Simulation summary

Within PBE, Pt3PdSi4 (Pm) (-0.8% biaxial strain in the (001) plane) is found to have a lattice parameter a of 5.602 Å, a lattice parameter b of 3.564 Å, a lattice parameter c of 6.078 Å, a theoretical density of 11.00 g/cc, a mean distance to the closest neighbouring atom of 2.439 Å and a shortest Pd–X distance (X in the first shell) of 2.441 Å.
TiSiC₂ (R3m) was studied in PBE, where its formation energy equals -0.10 eV atom⁻¹.